Compound  System  Functional  Remark  Result
an N vacancy near the interface of SiO2 on the polar faces of Al0.25Ga0.75N  3.2 Å into the Al0.25Ga0.75N from interface 2, the N face, (000-1), of Al0.25Ga0.75N against SiO2, at a site bonded to 2 Al + 2 Ga  r2SCAN  one site in one model; includes a wider rearrangement of the stack; not converged with the cell's size; the same calculation in HSE06 missed its lab check  ε(+2/+1) − E_VBM, Al0.25Ga0.75N 0.84 eV
nitrogen dangling bond with three Ga neighbours plus an added F atom, near the interface of Si3N4 grown on the polar faces of Al0.25Ga0.75N  1.0 Å into the Al0.25Ga0.75N from interface 2, the N face, (000-1), of Al0.25Ga0.75N against Si3N4  TASK  one site in one model; a lower structure may be missing; the passivant doesn't stay bonded at the defect; the defect moves or rebonds away from this site; its depth differs with its charge; the same calculation in HSE06 missed its lab check  ε(-1/-2) − E_VBM, Al0.25Ga0.75N 1.59 eV